Q: What does DFT-r2SCAN give for interstitial H near the interface of Al2O3 on As-terminated In0.5Ga0.5As(001) (0.3 Å into the amorphous Al2O3 from interface 2, the lower As-terminated (001) face of In0.5Ga0.5As against Al2O3, bonded to 1 O at charge +1, bonded to 2 Al at charge -1) (remark: one site in one model; shallow levels aren't counted; includes a wider rearrangement of the stack)?
A: The stable charge across the gap of In0.5Ga0.5As is 1 e.